DFT results

compound & symmetry & system & theory & remark & result \\
\hline
gaseous bis(acetylacetonato)palladium (Pd(acac)2) & - & Pd atom (bonded to 4 O), single molecule in vacuum & HSE06 ΔSCF on r²SCAN+rVV10 geometries & its lab check passed, but lacked some of these elements; less sure for a transition metal in a compound & core-level Pd 3d5/2 binding-energy shift (relative to Pd bonded to 8 C in gaseous PdCp(allyl)) 0.50 eV \\
polar Pca2₁ phase of ZrO$_{2}$ with 6.25 cat.% Al and compensating vacancies on 1.56% of O sites & - & (001) film, -2% epitaxial strain, one Zr$_{30}$Al$_{2}$O$_{63}$ SQS supercell & r²SCAN & not checked against measurements & mean static permittivity (at fixed strain) 28.4; static permittivity normal to the film (at fixed strain) 38.3; mean optical permittivity 4.94; static permittivity along the long axis a (at fixed strain) 21.0; static permittivity along b (at fixed strain) 25.9; static permittivity along the polar axis c (at fixed strain) 38.3 \\
amorphous Ga$_{2}$O$_{3}$ & - & Ga atom (bonded to 4 O; 3.76 Å from the defect) at interstitial H (charge -1; as a hydroxyl; nearest metals Ga at 2.4 Å, Ga at 2.7 Å, Ga at 2.8 Å, Ga at 2.9 Å and Ga at 3.1 Å) & LAK on r²SCAN geometries & such values missed their lab check; a learned potential made the glass; metals trap two of the electrons, and in HSE06 such forms are almost never as stable as charge +1 & quadrupole coupling C_Q of ⁷¹Ga -14.6 MHz \\
gaseous GaH2Me & - & name: dihydrido(methyl)gallium & B2GP-PLYP-D3(BJ)//ωB97X-D3(BJ) & not checked against measurements & adiabatic ionization energy 9.27 eV; adiabatic electron affinity 0.03 eV; anion vertical detachment energy 0.69 eV \\
MoCl$_{5}$(ads) → MoCl$_{4}$(ads) + Cl(ads) on Mo(110) at a Zn precoverage of 14.3 nm⁻² & - & in-plane cell area 1.12 nm² & r²SCAN+rVV10//rev-vdW-DF2 & the same calculation in rev-vdW-DF2 missed its lab check on clean surfaces' barriers & activation barrier from the adsorbed reactant 0.26 eV; energy of the transition state relative to the gas-phase reactant -3.59 eV \\
Ta/N co-substituted rutile TiO$_{2}$ (2 Ti-site Ta and 2 O-site N per 8 f.u.) & - & lowest in energy of the configurations sampled, zero-stress P1 structure, undistorted rutile axes a ≤ b, monodomain at 0 K with strain held fixed & LDA & the same calculation in r2SCAN+rVV10 missed its lab check; undoped rutile TiO2 comes out much too soft & permittivity between fields of ±1 MV/cm (along b) 132; polarization induced by 1 MV/cm (along b, in the stiffer sense) 10.86 μC/cm²; energy density stored at 1 MV/cm (along b, in the stiffer sense) 5.16 J/cm³; polarization induced by 1 MV/cm (along b, in the softer sense) 12.28 μC/cm²; energy density stored at 1 MV/cm (along b, in the softer sense) 6.03 J/cm³ \\
cassiterite (SnO$_{2}$) & - & gallium-on-tin substitution, most stable geometry for each charge state & DD-r²SCAN & not checked against measurements & lowest principal value of the elastic dipole (positive if it expands the crystal) (charge -1, Fermi level at the valence band top) -8.6 eV; middle principal value of the elastic dipole (positive if it expands the crystal) (charge -1, Fermi level at the valence band top) -5.7 eV; highest principal value of the elastic dipole (positive if it expands the crystal) (charge -1, Fermi level at the valence band top) -4.1 eV \\
inward diffusion of P at the Ni-terminated δ-Ni2Si(100) surface & - & axes b < a < c, 1.9 P atoms/nm², from its most stable site on the surface to that up to 2.15 Å deep & r²SCAN+rVV10 + harmonic transition-state theory on rescaled rev-vdW-DF2 geometries and vibrations & not checked against measurements; the saddle leads to a state with a displaced host atom & log10 of the rate constant in s⁻¹ (200 °C) -4.8; log10 of the rate constant in s⁻¹ (300 °C) -1.8; log10 of the rate constant in s⁻¹ (400 °C) 0.3 \\
Ir(111) with 25% of its top-layer atoms replaced by Zn & - & - & PBEsol & the added element's arrangement is assumed & work function 5.34 eV \\
amorphous Si$_{44}$N$_{62}$H$_{26}$ (a model of SiN:H at 20 at.% H concentration) & - & one Ar atom & r²SCAN on r²SCAN+rVV10 geometries & not checked against measurements; the glass is a bond-switching model & solution energy at the lowest site (from the free gas, negative if bound, median over 5 cells) 0.48 eV \\
RuAl & Pm-3m & randomly placed S atoms on Al sites, 6.1 per 100 lattice sites, or 12% of the Al sites, atoms at rest, averaged over directions & PBEsol + Kubo-Greenwood & not checked against measurements & residual resistivity 22.4 μΩ cm; residual resistivity per defect concentration 3.7 μΩ cm per % of sites \\
Cu & Fm$\bar{3}$m, No. 225 & freestanding 4.95-nm-thick (111)-oriented thin film, 24 monolayers & RPBE on rescaled r²SCAN geometries & - & density of states at the Fermi level 0.313 states/(eV atom) \\
gaseous SnH2(SiH3) & - & name: dihydrido(silyl)tin & ωB97M-V//ωB97X-D3(BJ) & - & change in the cation's energy on relaxing from the neutral's geometry -0.76 eV; change in the anion's energy on relaxing from the neutral's geometry -0.65 eV \\
reduced-density amorphous InGaZnO$_{4}$ (ρ = 5.53 g cm⁻³) & - & Zn atom (bonded to 4 O at 1.93 to 2.00 Å), defect-free quenched configuration #7 & r²SCAN with semicore states & such values missed their lab check; a learned potential made the glass; the sign means little, as η is near 1 & quadrupole coupling C_Q of ⁶⁷Zn 16.3 MHz \\
gas-phase reaction Ta(CH2Ph)Cl4 → TaCl4 + CH2Ph & - & - & ωB97M-V//PBE0-D3(BJ) & - & bond dissociation enthalpy at 298 K 183.3 kJ/mol; Gibbs energy of reaction at 298 K and 1 bar 124 kJ/mol; Gibbs energy of reaction at 500 K and 1 bar 83 kJ/mol; Gibbs energy of reaction at 700 K and 1 bar 42 kJ/mol \\
a parallel bilayer of MoSe2 sliding from AbA BcB to AbA CaC stacking & - & under a vertical pressure of 2 GPa, sites lettered from the bottom, anions in capitals & rev-vdW-DF2 & not checked against measurements; sensitive to the choice of valence shells & energy of a shear domain wall (Frenkel-Kontorova model) 1.220 eV/nm; energy of a tensile domain wall (Frenkel-Kontorova model) 1.950 eV/nm; width of a tensile domain wall (Frenkel-Kontorova model) 4.46 nm \\
gaseous SiF3(OiPr) & - & name: trifluoro(isopropoxy)silane & binary-encounter-Bethe (BEB) theory on Hartree-Fock orbitals with an ωB97M-V threshold & not checked against measurements & total electron-impact ionization cross section at 100 eV 13.2 Å²; total electron-impact ionization cross section at 200 eV 11.4 Å²; total electron-impact ionization cross section at 500 eV 7.19 Å²; total electron-impact ionization cross section at 1000 eV 4.49 Å² \\
amorphous In-Ga-Zn oxide (In:Ga:Zn = 3:1:2) & - & Zn atom (bonded to 5 O at 1.92 to 2.21 Å), defect-free, quenched sample 1 & LAK on r²SCAN geometries & such values missed their lab check; a learned potential made the glass & quadrupole coupling C_Q of ⁶⁷Zn 26.9 MHz \\
homogeneous gas reaction in which MoO$_{2}$F$_{2}$ and SiH$_{2}$Cl$_{2}$ swap ligands to yield MoH(O)$_{2}$F and SiHCl$_{2}$F & - & - & transition-state theory with Eckart tunneling on ωB97M-V//ωB97X-D3(BJ) & not checked against measurements & log10 of the rate constant in cm³ molecule⁻¹ s⁻¹ (100 °C, high-pressure limit) -24.7; log10 of the rate constant in cm³ molecule⁻¹ s⁻¹ (200 °C, high-pressure limit) -22.6; log10 of the rate constant in cm³ molecule⁻¹ s⁻¹ (300 °C, high-pressure limit) -21.3; log10 of the rate constant in cm³ molecule⁻¹ s⁻¹ (400 °C, high-pressure limit) -20.3 \\
electron-impact ion-pair formation from gas-phase WSCl giving WCl⁺ and S⁻ & - & - & CCSD(T)//ωB97X-D3(BJ) & not checked against measurements & thermochemical threshold energy at 0 K 11.46 eV \\
interstitial O in a stack of orthorhombic Hf0.5Zr0.5O2 between W(001) electrodes with 6.0 more O per nm² & - & 7.1 Å from the electrode's outer plane at interface 1, in the orthorhombic Hf0.5Zr0.5O2, 7.5×10¹³ per cm² & r²SCAN & one site in one model; the defect moves or rebonds away from this site & charge state at the electrode's Fermi level -2 e; number of Bader electrons that the electrode gains from the defect -1.03; Bader charge of the O atom -1.35 e; length of the O atom's shortest bond, to Zr 2.03 Å \\
ε-ZrH2 & I4/mmm & r2SCAN structure & r²SCAN + Boltzmann transport with a constant mean free path & this method missed its lab check; the bands' parts of the mean Hall coefficient nearly cancel, so unequal scattering could change even its sign & ordinary weak-field Hall coefficient at 295 K (negative if electron-like) (field along a) -1.27 ×10⁻¹⁰ m³/C; ordinary weak-field Hall coefficient at 295 K (negative if electron-like) (field along c) -9.02 ×10⁻¹⁰ m³/C; ordinary weak-field Hall coefficient at 295 K (negative if electron-like) (averaged over directions) -3.85 ×10⁻¹⁰ m³/C \\
B2 MgRh & - & - & RPBE & not checked against measurements & electron-phonon coupling constant λ 0.179; transport electron-phonon coupling constant λ_tr 0.192; logarithmic average phonon energy ω_log 13.4 meV \\
free-standing (110) slab of monoclinic (P21/c) Hf$_{0.5}$Zr$_{0.5}$O$_{2}$ with 8 cation layers & - & alternating Hf and Zr planes, 3 H$_{2}$O adsorbed per 38 Å² cell on each surface & r²SCAN+rVV10 & not checked against measurements; sensitive to the arrangement of H & mean bond length of O bound to 3 cations (at the face with the lower vacuum level) 2.09 Å; mean Bader charge of O bound to 3 cations (at the face with the lower vacuum level) -1.30 e; mean bond length of OH bound to 1 cation (at the face with the lower vacuum level) 2.11 Å; mean Bader charge of OH bound to 1 cation (at the face with the lower vacuum level) -0.70 e; mean bond length of OH bound to 2 cations (at the face with the lower vacuum level) 2.17 Å; mean Bader charge of OH bound to 2 cations (at the face with the lower vacuum level) -0.69 e \\